ordered HfSe0.75S1.25 in P3m1, No. 156 was studied in HSE06+D3(BJ), where its average volume per atom equals 22.2 Å3/atom.